vdW-DF3-opt1 run on Ti2WTaC4 (R3m) finished: E_form = -0.67 eV per atom
r2SCAN+rVV10 run on SnZrSe3Te (P3m1) finished: lowest Γ-point phonon frequency excluding acoustic modes (imaginary reported as negative) = 20.35 1/cm